formula, symmetry, case, functional, result
Be2CuZnAl2, "Pm, No. 6", -, RPBE, average DOS within approximately ±0.4 eV of the Fermi level 0.246 states/eV per atom
CoNi2RhAl4, "P4/mmm, No. 123", -, DFT (LDA), average DOS within approximately ±0.4 eV of the Fermi level 0.550 states/eV per atom; spin polarization near the Fermi level -0.99 %; max. atomic spin moment m_s 0.232 μ_B
TiTa5Ru6, "P2/m, No. 10", "(010) biaxial strain, ε_∥ = -3%, ε_⊥ = 0", DFT-PBE, average DOS within approximately ±0.4 eV of the Fermi level 0.595 states/eV per atom; strain energy 55.41 meV/atom; average in-plane stress (σ_xx + σ_yy)/2 (tensile > 0) -19.96 GPa
PbSi7C4Ge4, "P3m1, No. 156", -, DFT (LDA), average DOS within approximately ±0.4 eV of the Fermi level 0.257 states/eV per atom
CrVTe4, "Imma, No. 74", under an applied pressure of 2 GPa, DFT-PBEsol, average DOS within approximately ±0.4 eV of the Fermi level 0.712 states/eV per atom; spin polarization near the Fermi level 53.68 %; max. atomic spin moment m_s 2.789 μ_B
W3VSi8, "P2/m, No. 10", -, DFT-r2SCAN, average DOS within approximately ±0.4 eV of the Fermi level 0.232 states/eV per atom
W3NbS5Se3, "P3m1, No. 156", -, optB88-vdW, average DOS within approximately ±0.4 eV of the Fermi level 0.249 states/eV per atom
Ni3GeSi2, "P2_1/m, No. 11", biaxially strained by +1% in the (001) plane, DFT-PBEsol, average DOS within approximately ±0.4 eV of the Fermi level 0.308 states/eV per atom; strain energy 1.814 meV/atom; average in-plane stress (σ_xx + σ_yy)/2 (tensile > 0) 2.408 GPa